{"formula": "tetragonal SiS2", "sg": "#122", "xc": "PET-MAD-S 1.6 (machine-learned potential)", "heat of formation [eV/atom]": -0.77, "lab value": "SiS2 (Ibam): formation enthalpy = -250.6 kJ/mol (298 K)"}
{"formula": "nickel iridium silicide NiIr2Si6", "sg": "#71", "xc": "r2SCAN+rVV10", "remark": "doubtful: it includes the strain energy of another functional's geometry", "heat of formation [eV/atom]": -0.50}
{"formula": "GeSc2SeTe3", "sg": "#44", "xc": "PBE", "remark": "doubtful: it includes the strain energy of another functional's geometry", "heat of formation [eV/atom]": -0.87}
{"formula": "ordered ZnTe0.25Se0.75", "sg": "#215", "xc": "RPBE", "remark": "doubtful: it includes the strain energy of another functional's geometry", "heat of formation [eV/atom]": -0.62}
{"formula": "Ga2NAs", "sg": "#160", "xc": "PBE+D3(BJ)", "remark": "doubtful: it includes the strain energy of another functional's geometry", "heat of formation [eV/atom]": -0.05}
{"formula": "BiSbSeTe2", "sg": "#12", "xc": "PBE+D3(BJ)", "heat of formation [eV/atom]": -0.25}
{"formula": "SrFCl", "sg": "#194", "xc": "PBE+D3", "remark": "doubtful: it includes the strain energy of another functional's geometry", "heat of formation [eV/atom]": -3.27}
{"formula": "aluminum gallium arsenide AlGa5As6", "sg": "#8", "xc": "r²SCAN", "remark": "doubtful: it includes the strain energy of another functional's geometry", "heat of formation [eV/atom]": -0.48}
{"formula": "ordered W0.5Mo0.5Si2", "sg": "#65", "xc": "PBEsol", "heat of formation [eV/atom]": -0.53}
{"formula": "ordered Pt2Si0.25Ge0.75", "sg": "#139", "xc": "PBEsol", "heat of formation [eV/atom]": -0.49}
{"formula": "ordered Hf0.5Zr0.25Ti0.25NBr", "sg": "#42", "xc": "LDA", "remark": "doubtful: it includes the strain energy of another functional's geometry", "heat of formation [eV/atom]": -1.92}
{"formula": "Nb5W3Se8S8", "sg": "#1", "xc": "PBE+D3(BJ)", "heat of formation [eV/atom]": -0.91}